First-principles data

GGA-PBEsol predicts that hexagonal CrN2 in P-6m2, no. 187 has a formation enthalpy of -0.6 eV/atom.
PET-OMat-S (machine-learned potential) gives tetragonal VFeCoSi in P4_222, no. 93 a Voigt–Reuss–Hill shear modulus of 94.29 GPa, an E_VRH of 245.8 GPa, a C11 of 303.8 GPa, a C12 of 170.9 GPa, a C13 of 160.1 GPa and a C33 of 288.6 GPa.
GGA-PBEsol gives rhombohedral GaAl2B2Sb5 in R3m, no. 160 (at 4 GPa) a volume per atom of 23 A^3/atom.
r2SCAN0 gives trigonal LaYSn2Sb2O12 in P31m, no. 157 (under biaxial strain of +2.25% in the (0001) plane) a theoretical bandgap of 4.2 eV.
r2SCAN+rVV10 predicts that C4Br4S3 in P-1 has a volume per atom of 22 A^3/atom.
GGA-PBEsol gives ZrMo2Si3C6 in P3m1 an electronic density of states near the Fermi level (within about 0.4 eV) of 0.320 states/eV per atom.
SevenNet-l3i5 (machine-learned potential) predicts that tetragonal Pb2SnTiO6 in P4mm, no. 99 has a volume per atom of 14 A^3/atom.
GAM gives cubic Sc4NO3 in Pm-3m, no. 221 a K_0 of 171 GPa.
MACE-MPA-0 (machine-learned potential) gives monoclinic BeAg2SnTe4 in C2, no. 5 a relative energy vs. I-42m ordering of -19.07 meV/atom.
r²SCAN predicts that orthorhombic GeSi5 in C222, no. 21 (under biaxial strain of -1.5% in the (001) plane) has a volume per atom of 20 A^3/atom.
GGA-PBEsol gives monoclinic CrHgTe4 in P2/m, no. 10 a mean distance d_avg of the 4 nearest atoms from the Hg site of 2.875 Å.
GGA-PBEsol predicts that rhombohedral InSc2Al4N7 in R3m, no. 160 (+2% biaxial strain in (0001), no Poisson relaxation) has a direction-averaged hole mass m_h (harmonic mean) of 0.710 m_e, an energy difference ΔE with respect to the unstrained lattice of 11.36 meV/atom and a ⟨σ_∥⟩ (tension positive) of 7.351 GPa.